Computed values

Task: estimate the SevenNet-l3i5 (machine-learned potential) result for LaCu2BiO2S2 (#99).
Answer: bulk elastic modulus 69 GPa

Q: What does GGA-PBEsol give for CdPbF6 (R-3)?
A: The static k value is 7.0.